{"compound": "pre-reaction complex for the gas-phase abstraction reaction Ta(CH3)3Cl2 + GeH3 → Ta(CH3)3Cl + GeH3Cl", "system": "doublet spin state", "method": "ωB97X-D3(BJ)", "S_rel (298 K, 1 bar, separated reactants as zero) [J/(mol K)]": -156.1, "d(Ta–Ge) of the additional bond between the reactants [Å]": 2.84, "Mayer bond order of the additional Ta–Ge bond between the two reactants": 0.50, "Hirshfeld fragment charge (first reactant) [e]": -0.10, "excess of spin-up over spin-down electrons on the first reactant's atoms": 0.51}
{"compound": "α-Al2O3", "space_group": "R-3c", "system": "Zr-Zr pair (ZrAl–ZrAl), charge +1, spin 1/2, about D3 symmetry, nucleus: Al with 6 O at 1.83 to 2.01 Å, 3.51 Å from the atom with the most spin, mean of 6 alike", "method": "DD-PBE0 on HSE06 geometries", "remark": "the isotropic part lacks core polarization", "isotropic ²⁷Al HFCC [MHz]": 2.09, "²⁷Al anisotropic hyperfine constant b (A∥ = a + 2b) [MHz]": 0.37}
{"compound": "MgZnSe2", "space_group": "P-4m2", "system": "substitutional Nb on the Zn site (NbZn), ordered phase of the alloy", "method": "r2SCAN+rVV10 with HSE06 band edges", "zero-phonon line (ZPL) for electron capture at q = +2 [eV]": 2.13, "lattice relaxation energy for electron capture by the +2 charge state [eV]": 0.39, "average phonon energy for electron capture in charge state +2 [meV]": 29, "lower limit of the Huang-Rhys parameter for electron capture at q = +2": 13.3, "classical ΔE_b for nonradiative electron capture at charge +2 [eV]": 1.95, "emission FWHM at 300 K for electron capture in charge state +2 [eV]": 0.35}
{"compound": "H-covered InP(110) at a coverage of 10.9 H atoms/nm², starting from the clean surface", "system": "simulation cell with a 1.47 nm² cross-section parallel to the surface", "method": "r2SCAN+rVV10", "remark": "a rebuilt layer, which a real surface needn't reach; this method missed its lab check on level shifts", "highest occupied energy level in the top half of the slab with respect to vacuum [eV]": -4.67, "local LUMO energy in the slab's upper half (vacuum level as zero) [eV]": -2.75}
{"compound": "InAl7N8", "space_group": "Cm", "system": "substitutional Sr on the Al site (SrAl), ordered-alloy cell, site 2a, N coordination number 4, mean interatomic distance to these N atoms 1.91 Å", "method": "r2SCAN", "nearest-neighbour distance d_NN of Sr (neighbour: N), charge 0 [Å]": 2.33, "distance of the Sr atom from the lattice site, charge 0 [Å]": 0.13, "nearest-neighbour distance d_NN of Sr (neighbour: N), charge -1 [Å]": 2.33, "distance of the Sr atom from the lattice site, charge -1 [Å]": 0.07}
{"compound": "RuCl2(CO)3* dissociation into RuCl2(CO)2* and CO* on Si-precovered Ru(0001) (11.8 Si/nm²)", "system": "1.02 nm² of surface per periodic cell", "method": "harmonic transition-state theory on RPBE//rev-vdW-DF2", "remark": "the surface itself rearranges; an adsorbed state may be short-lived; it may split as it lands; the layer has a lower arrangement that the search missed; the barrier may be too high, as the path starts above the reactants' lowest state; the layer rearranges into a lower form than its reference; may be too fast, as any rise to the separated fragments isn't counted", "200 °C forward rate constant, log10(k/s⁻¹)": 1.4, "300 °C forward rate constant, log10(k/s⁻¹)": 3.4, "400 °C forward rate constant, log10(k/s⁻¹)": 4.9}
{"compound": "HfZrO4", "space_group": "Pc", "system": "oxygen–zirconium divacancy (VO–VZr), at an O site coordinated by 2 Hf and 1 Zr (mean distance 2.11 Å), magnetic moment 0 μB in charge state +2 and 1 μB in charge state +1, metastable configuration in charge state +2", "method": "r2SCAN", "remark": "a lower electronic state was found; one charge would lose its carrier to a band; one vibration describes it poorly; the host also self-traps holes; such barriers missed their lab check, and real ones can be far lower", "classical thermal barrier for hole capture from the 1D configuration-coordinate model, starting charge state +1 [eV]": 0.60}
{"compound": "amorphous In-Ga oxide (In:Ga = 1:2)", "system": "Ga atom (bonded to 4 O; 2.60 Å from the defect) at interstitial H (charge +1; as a hydroxyl; nearest metals Ga at 2.6 Å, Ga at 2.6 Å, Ga at 2.7 Å, Ga at 3.1 Å and In at 3.3 Å)", "method": "HSE06 on r2SCAN geometries", "remark": "such values missed their lab check; a learned potential made the glass; includes a lasting rearrangement of the glass", "C_Q(⁷¹Ga) [MHz]": -29.4}
{"compound": "Ge(100)-(2×1), with one Br on each dimer atom", "system": "etch step H(g) → H (on the site's neighbour Ge), with the surface's Ge-Ge parted (the first reaction of H• near the Ge-Ge back bond of (*Ge)2(*GeBr)GeBr), 1.28 nm² cell", "method": "HSE06-D3(BJ)//r2SCAN+rVV10 with a ωB97M-V cluster correction", "remark": "not checked against measurements", "adsorption energy E_ads before reaction (negative = exothermic) [eV]": -0.03, "relative energy of the product (separated reactants = 0) [eV]": -1.05}
{"compound": "amorphous Ga-Zn oxide (Ga:Zn = 1:1)", "system": "O atom (neighbours Ga at 1.82 Å (which has 4 O), Ga at 1.94 Å (3 O), Ga at 1.96 Å (5 O); 2.8 Å from the defect) at an O vacancy (charge 0; the missing O was bonded to 3 Ga; nearest metals Ga at 1.5 Å, Ga at 1.7 Å, Ga at 2.7 Å, Zn at 3.1 Å and Zn at 3.2 Å), 1 eV broadening, energy scale calibrated to ZnO's measured peak", "method": "r2SCAN with a full core hole", "remark": "not checked against measurements; a learned potential made the glass", "O K-edge XAS peak cross-section (1st of 3 peaks) [Mb]": 1.16, "peak absorption cross section at the oxygen K edge (2nd peak out of 3) [Mb]": 0.58, "σ_abs at the 3rd of 3 O K-edge peaks [Mb]": 0.44}
{"compound": "pristine amorphous InGaZnO4 surface", "system": "one impact of a neutral 25 eV H atom, along the surface normal, aiming point 0.1 Å from the uppermost In atom, trajectory missing O at the top by 1.69 Å and In 1.2 Å below the top by 0.10 Å, 0 K slab, at the instant of maximum force on the projectile", "method": "RPBE on r2SCAN geometries", "remark": "not checked against measurements; the pseudopotentials make the closest collision's repulsion too high; one trajectory, not a mean; a learned potential made the glass", "E_pot relative to the resting slab plus the isolated projectile [eV]": 24.79}
{"compound": "anatase TiO2", "space_group": "I4_1/amd", "system": "Al-Y pair (AlTi–YTi), charge -2, atom: Al with 6 O at 1.85 to 1.94 Å, part of the defect", "method": "PBEsol ΔSCF on r2SCAN geometries", "remark": "such values missed their lab check, which had only other elements", "Al 2p core-level shift with respect to Al_Ti in the -1 charge state [eV]": -0.17}
{"compound": "gaseous Co(acac)(CO)", "system": "name: (acetylacetonato)(carbonyl)cobalt", "method": "ωB97M-V//ωB97X-D3(BJ)", "remark": "not checked against measurements; spin-contaminated", "vertical detachment energy (VDE) of the anion [eV]": 1.06}
{"compound": "amorphous In-Ga oxide (In:Ga = 2:1)", "system": "O atom (bonded to 3 In and 1 Ga; 3.49 Å from the defect) at interstitial H (charge -1; as H on metal; nearest metals In at 1.8 Å, In at 1.8 Å, Ga at 3.0 Å, Ga at 3.1 Å and In at 3.3 Å)", "method": "r2SCAN", "remark": "not checked against measurements; a learned potential made the glass; usually not the lowest form at this charge; without the cell's charged background, about 0.2 eV higher per unit of positive charge; with the core hole its sign may differ", "O 1s BE shift (initial state only) vs. mean O BE of the defect-free film [eV]": 0.63, "initial-state oxygen 1s core-electron binding energy minus that of the same atom without the defect [eV]": 0.10}
{"compound": "amorphous In-Ga-Zn oxide (In:Ga:Zn = 2:3:1)", "system": "O atom (bonded to 2 In and 1 Ga; to 1 In, 1 Ga and 1 Zn without the defect; 2.42 Å from the defect) at an O vacancy (charge +2; the missing O was bonded to 3 In; nearest metals In at 2.2 Å, In at 2.4 Å, In at 2.7 Å, Ga at 2.8 Å and Zn at 3.3 Å)", "method": "LAK on r2SCAN geometries", "remark": "such values missed their lab check; a learned potential made the glass", "nuclear quadrupole coupling constant C_Q of ¹⁷O [MHz]": 5.85}
{"compound": "CuAu-I ordered InGaAs2", "system": "Pt diffusing interstitially, an ordered alloy, path: the lowest for long-range travel, charge 0", "method": "r2SCAN", "remark": "a rival form or path lies close; not checked against measurements", "pressure derivative of the migration barrier, dE_m/dP [Å3]": -0.8, "strain derivative of the migration barrier for biaxial strain in the (001) plane (tensile positive) [meV/%]": 13, "min. dE_m/dε over orientations (uniaxial stress ∥ [100], tetragonal cell, tensile ε > 0) [meV/%]": -31, "largest (most positive) strain coefficient of the migration barrier over all orientations, uniaxial tension along tetragonal [100] [meV/%]": 43}